orthorhombic Co2Ga5Ge (Pnnm, no. 58), (001) face by PET-MAD, on a structure that it relaxed and DFT didn't -> MLIP adsorption energy E_ads of H at the MLIP-relaxed geometry -0.51 eV